Simulation summary

## OH-terminated amorphous TiO₂ (4.1 OH nm⁻²), reaction MoCl5 → MoCl4* + Cl* at a full inhibitor layer of bis(dimethylamino)dimethylsilane (bound by SiMe2(NMe2)2 + H* → SiC4H12N* + C2H7N; 2.0 per nm²), supercell area 1.46 nm², p_gas = 10 Pa
transition-state theory on HSE06-D3(BJ)//r2SCAN+rVV10 results
remark: not checked against measurements; its electronic state is in doubt; one patch of a glass that a learned potential made; the adsorbed precursor is ionized, so this holds only at about one per cell; with estimated vibrations
log10 of the first-order rate constant for reaction of the adsorbed species, in s⁻¹, at 400 °C: 9.6

## gaseous AsN, name: arsenic mononitride
CCSD(T)//ωB97X-D3(BJ) results
remark: spin-contaminated
vertical IE: 11.28 eV

## pristine W(110), trichloro(propyl)silane adsorbed, supercell area 1.13 nm², p_gas = 10 Pa
transition-state theory on rev-vdW-DF2//r2SCAN+rVV10 results
remark: this method missed its lab check on desorption
log10 of the equilibrium site occupancy (fraction of sites) by the intact molecule at 250 °C, neglecting reactions: -6.2

## InGaZnO₄ (amorphous, low density, 5.53 g/cm³), In atom (bonded to 5 O; 3.20 Å from the defect) at interstitial H (charge -1; as H on metal; nearest metals Ga at 1.6 Å, Zn at 2.0 Å, Ga at 2.6 Å, Zn at 3.1 Å and In at 3.2 Å)
HSE06 on r2SCAN geometries results
remark: such values missed their lab check, which had only other elements; a learned potential made the glass; usually not the lowest form at this charge
¹¹⁵In NMR quadrupolar coupling parameter C_Q: -226 MHz

## interstitial N₂ molecule in a-InGaO with In:Ga = 1:2, void-adjacent site where it sits as molecular N₂ in charge state 0, neither N bonded to a metal, EF at the CBM, relative to N₂ gas
HSE06 (relaxed in HSE06) results
remark: a learned potential made the glass; not checked against measurements; without dispersion; one site in one model; includes a lasting rearrangement of the glass
E_f (q = 0): 2.00 eV

## polar orthorhombic (Pca21) ZrO2 with Ga on 12.5% of the cation sites and F on 6.25% of the anion sites, stress-free, one quasi-random Zr28Ga4O60F4 cell, single domain, axis 1 the long one and 3 along the polarization as counted from fluorite
DFT (LDA) results
remark: not checked against measurements; uncertain, as one strain is very soft
piezoelectric strain constant d31: -2.1 pm/V
piezoelectric strain constant d32: -6.9 pm/V
piezoelectric strain constant d15: -1.6 pm/V
piezoelectric strain constant d24: 13.3 pm/V

## the reaction SiClCH3* → SiCH3* + Cl* on Si-terminated Mo3Si(110)
optB88-vdW//rev-vdW-DF2 results
remark: not checked against measurements
ΔEr (each adsorbed species calculated separately): 0.05 eV

## SiCl₂CH₃/TiSi(210) (Si termination, lattice parameters b < c < a)
optB88-vdW//rev-vdW-DF2 results
remark: the same calculation in rev-vdW-DF2 missed its lab check
formation energy w.r.t. CH₄(g) + SiH₄(g) + HCl(g) + H₂(g): -3.01 eV

## SiH3(NMe2) adsorbed on Si(100)-(2×1), with one H on each dimer atom, undissociated, 0.85 molecules/nm²
r2SCAN+rVV10 results
remark: not checked against measurements
adsorbate binding energy Eb (more negative = stronger binding): -0.35 eV

## β-Si₃N₄ (space group P6₃/m, #176), antisite Si on the N sublattice, charge +2, spin 1/2, on the N site with 3 Si at a mean 1.73 Å, about C1 symmetry, nucleus: N with 3 Si at 1.70 to 1.76 Å, 2.76 Å from the atom with the most spin
hybrid DFT (HSE06) results
¹⁴N isotropic hyperfine coupling constant: 16.8 MHz
¹⁴N dipolar HFCC A_dip (A∥ = A_iso + 2A_dip): 6.18 MHz
quadrupolar coupling constant CQ for nitrogen-14: -1.75 MHz
electric field gradient asymmetry parameter: 0.18
net spin within the atom's Voronoi cell: 0.111 electrons
PAW-sphere s spin population of the atom: 0.007 electrons

## amorphous ternary oxide containing gallium and zinc in a mole ratio of 5 to 1, Ga atom (neighbours O at 1.83, 1.84, 1.86 and 1.88 Å; nearest metal Zn at 2.93 Å; 4.13 Å from the defect) at an O vacancy (charge +1; the missing O was bonded to 2 Ga and 1 Zn; nearest metals Ga at 1.6 Å, Zn at 2.0 Å, Ga at 2.5 Å, Ga at 2.8 Å and Ga at 3.2 Å)
LAK on r2SCAN geometries results
remark: not checked against measurements; a learned potential made the glass; the isotropic part lacks core polarization; this form is never the stable one in HSE06
a_iso for ⁶⁹Ga: 59.2 MHz
smallest-magnitude principal value of the ⁶⁹Ga hyperfine tensor: 56.6 MHz
intermediate-magnitude principal value of the ⁶⁹Ga hyperfine tensor: 57.0 MHz
largest-magnitude principal value of the ⁶⁹Ga hyperfine tensor: 64.0 MHz

## zinc-blende GaAs (space group F-43m, #216), defect pair of N on the As site and a missing As atom, defect charge -1, C1 point symmetry
PBEsol at r2SCAN's lattice results
mean N–Ga distance over 4 neighbors of the defect N atom in a 64-site cell with one k-point: 2.072 Å

## Si dangling bond back-bonded to three Si atoms near the Al₂O₃/Si(001) interface, 0.6 Å deep in Si, interface 2, bottom Si(001)/Al₂O₃ interface
hybrid DFT (HSE06) results
remark: one site in one model
integrated spin density in charge state 0: 1 μ_B
Si–Si bond length, the shortest bond of the Si atom, in charge state 0: 2.33 Å
IAO atomic charge of Si for the defect in charge state 0: -0.06 e
highest Hirshfeld atomic spin density, on Si, q = 0: 0.58 μ_B

## amorphous ternary oxide containing indium and zinc in a mole ratio of 1 to 3, In atom (bonded to 6 O; 3.66 Å from the defect) at an O vacancy (charge +2; the missing O was bonded to 4 Zn; nearest metals Zn at 2.4 Å, Zn at 2.5 Å, Zn at 2.6 Å, Zn at 2.6 Å and Zn at 3.3 Å)
HSE06 on r2SCAN geometries results
remark: such values missed their lab check, which had only other elements; a learned potential made the glass; includes a lasting rearrangement of the glass
¹¹⁵In NMR quadrupolar coupling parameter C_Q: -239 MHz

## the reaction RuO2* → RuO* + O* on Ru(0001) precovered with 3.9 O per nm², 1.02 nm² cell
RPBE//rev-vdW-DF2 results
remark: this method puts whole depositions too far uphill; the layer rearranges into a higher form than its reference, and a lower one may exist
ΔEr (each adsorbed species calculated separately): 0.02 eV

## Si substituting for Co at the coincidence interface of B20 CoSi(001) with Ta-terminated WC-type TaN(0001), antisite defect on an Co site 1.0 Å off the interface plane, 1 antisite per 1.54 nm², 8:21 surface-cell ratio, 0° in-plane rotation, TaN under -0.5% and -1.5% strain
DFT (r2SCAN) results
remark: not checked against measurements; an idealized interface, with no sites tried inside the TaN; the host has moments that may be an artifact; the interface was relaxed in a higher electronic state
E_seg relative to a substitutional site in bulk CoSi (negative if bound): -1.85 eV